Computed values

r2SCAN+rVV10 gives a short-circuited SrRuO3/PbTiO3/SrRuO3 (001) capacitor with a tetragonal P4mm film and RuO2-terminated electrodes (17 cation planes thick, ending in PbO, cubic perovskite SrRuO3 strained to fit the film, abrupt single-domain model, with Ba in place of all the outermost cations at its top interface, polarized toward the top interface, planes counted from the interface that the polarization points away from) (remark: not checked against measurements) a polar cation–anion offset (out of plane, cation plane no. 7) of 0.21 Å, a polar cation–anion offset (out of plane, cation plane no. 8) of 0.18 Å, a polar cation–anion offset (out of plane, cation plane no. 9) of 0.21 Å, a polar cation–anion offset (out of plane, cation plane no. 10) of 0.18 Å, a polar cation–anion offset (out of plane, cation plane no. 11) of 0.21 Å and a polar cation–anion offset (out of plane, cation plane no. 12) of 0.18 Å. r2SCAN+rVV10 predicts that the short-circuited Au/BaTiO3/Au heterostructure (tetragonal P4mm film, all layers (001)-oriented) (16 cation planes thick, ending in TiO2 below and BaO above, fcc Au strained to fit the film, abrupt single-domain model, polarized toward the top interface, reached by spontaneous reversal from the opposite polarity, planes counted from the interface that the polarization points away from) (remark: not checked against measurements) has a polar cation–anion offset (out of plane, cation plane no. 7) of 0.15 Å, a polar cation–anion offset (out of plane, cation plane no. 8) of 0.13 Å, a polar cation–anion offset (out of plane, cation plane no. 9) of 0.15 Å, a polar cation–anion offset (out of plane, cation plane no. 10) of 0.13 Å, a polar cation–anion offset (out of plane, cation plane no. 11) of 0.15 Å and a polar cation–anion offset (out of plane, cation plane no. 12) of 0.13 Å. r2SCAN+rVV10 predicts that a shorted capacitor of wurtzite GaN (0001) between N-ended HfN(111) electrodes (8 cation planes thick, rock-salt HfN strained to fit the film, abrupt single-domain model, planes counted from the interface that the polarization points away from) (remark: not checked against measurements; an electrode reconstructed) has a polar cation–anion offset (out of plane, cation plane no. 7) of 0.64 Å and a polar cation–anion offset (out of plane, cation plane no. 8) of 0.64 Å. r2SCAN+rVV10 gives a capacitor stack at 0 V (film: wurtzite GaN (0001), both electrodes: Zr (0001)) (8 cation planes thick, hcp Zr strained to fit the film, single domain, planes counted from the interface that the polarization points away from) (remark: not checked against measurements; an electrode reconstructed; an interface reacted) a polar cation–anion offset (out of plane, cation plane no. 7) of 0.69 Å and a polar cation–anion offset (out of plane, cation plane no. 8) of -3.57 Å. r2SCAN+rVV10 predicts that a shorted capacitor of tetragonal (P4mm) PbTiO3 (001) between Pd(001) electrodes (17 cation planes thick, ending in PbO, fcc Pd strained to fit the film, abrupt single-domain model, planes counted from the interface that the polarization points away from) (remark: not checked against measurements) has a polar cation–anion offset (out of plane, cation plane no. 7) of 0.40 Å, a polar cation–anion offset (out of plane, cation plane no. 8) of 0.30 Å, a polar cation–anion offset (out of plane, cation plane no. 9) of 0.40 Å, a polar cation–anion offset (out of plane, cation plane no. 10) of 0.30 Å, a polar cation–anion offset (out of plane, cation plane no. 11) of 0.40 Å and a polar cation–anion offset (out of plane, cation plane no. 12) of 0.30 Å. r2SCAN+rVV10 predicts that a short-circuited metal-insulator-metal stack (metal: Mo(110), insulator: wurtzite Al0.67Sc0.33N(0001)) (8 cation planes thick, ordered alloy with zigzag chains of the rarer cation, bcc Mo strained to fit the film, abrupt single-domain model, planes counted from the interface that the polarization points away from) (remark: not checked against measurements) has a polar cation–anion offset (out of plane, cation plane no. 7) of 0.52 Å and a polar cation–anion offset (out of plane, cation plane no. 8) of 0.55 Å. r2SCAN+rVV10 predicts that a shorted capacitor of tetragonal (P4mm) KNbO3 (001) between Ag(001) electrodes (16 cation planes thick, ending in NbO2 below and KO above, fcc Ag strained to fit the film, abrupt single-domain model, polarized toward the top interface, planes counted from the interface that the polarization points away from) (remark: not checked against measurements) has a polar cation–anion offset (out of plane, cation plane no. 7) of 0.20 Å, a polar cation–anion offset (out of plane, cation plane no. 8) of 0.15 Å, a polar cation–anion offset (out of plane, cation plane no. 9) of 0.20 Å, a polar cation–anion offset (out of plane, cation plane no. 10) of 0.15 Å, a polar cation–anion offset (out of plane, cation plane no. 11) of 0.20 Å and a polar cation–anion offset (out of plane, cation plane no. 12) of 0.15 Å. r2SCAN+rVV10 predicts that a short-circuited metal-insulator-metal stack (metal: Al(111), insulator: wurtzite Al0.67Sc0.33N(0001)) (8 cation planes thick, ordered alloy with zigzag chains of the rarer cation, fcc Al strained to fit the film, abrupt single-domain model, with 1/3 N removed for each outermost cation at its top interface, polarized toward the top interface, planes counted from the interface that the polarization points away from) (remark: not checked against measurements; an electrode reconstructed) has a polar cation–anion offset (out of plane, cation plane no. 7) of 0.49 Å. r2SCAN+rVV10 gives a capacitor at V = 0 (film: wurtzite GaN (0001), both electrodes: ZrN (111) with Zr termination) (8 cation layers, rock-salt ZrN strained to match the film, abrupt interfaces, single domain, layers numbered along the polarization direction) (remark: not checked against measurements) a polar cation–anion offset (out of plane, cation plane no. 7) of 0.69 Å and a polar cation–anion offset (out of plane, cation plane no. 8) of -0.99 Å. r2SCAN+rVV10 predicts that a shorted capacitor of wurtzite GaN (0001) between Ti-ended TiN(111) electrodes (8 cation planes thick, rock-salt TiN strained to fit the film, abrupt single-domain model, planes counted from the interface that the polarization points away from) (remark: not checked against measurements; the electrode is strained by up to 6.6%) has a polar cation–anion offset (out of plane, cation plane no. 7) of 0.67 Å and a polar cation–anion offset (out of plane, cation plane no. 8) of -1.00 Å. r2SCAN+rVV10 gives the short-circuited V/BaTiO3/V heterostructure (tetragonal P4mm film, all layers (001)-oriented) (17 cation planes thick, ending in TiO2, bcc V strained to fit the film, abrupt single-domain model, planes counted from the interface that the polarization points away from) (remark: not checked against measurements; the electrode is strained by up to 5.9%) a polar cation–anion offset (out of plane, cation plane no. 7) of 0.13 Å, a polar cation–anion offset (out of plane, cation plane no. 8) of 0.11 Å, a polar cation–anion offset (out of plane, cation plane no. 9) of 0.13 Å, a polar cation–anion offset (out of plane, cation plane no. 10) of 0.11 Å, a polar cation–anion offset (out of plane, cation plane no. 11) of 0.13 Å and a polar cation–anion offset (out of plane, cation plane no. 12) of 0.11 Å. r2SCAN+rVV10 gives a BaTiO3(001) thin-film capacitor (polar tetragonal P4mm phase) with VN(001) electrodes at zero bias (short circuit) (17 cation planes thick, ending in BaO, rock-salt VN strained to fit the film, abrupt single-domain model, planes counted from the interface that the polarization points away from) (remark: not checked against measurements) a polar cation–anion offset (out of plane, cation plane no. 7) of 0.15 Å, a polar cation–anion offset (out of plane, cation plane no. 8) of 0.16 Å, a polar cation–anion offset (out of plane, cation plane no. 9) of 0.15 Å, a polar cation–anion offset (out of plane, cation plane no. 10) of 0.16 Å, a polar cation–anion offset (out of plane, cation plane no. 11) of 0.14 Å and a polar cation–anion offset (out of plane, cation plane no. 12) of 0.15 Å.